- Pb4MgTeSe4 (I4/m): r2SCAN volume 29.0 Å³/atom
- ordered Zn0.25Hg0.75Te (P-43m): PBEsol volume 32.7 Å³/atom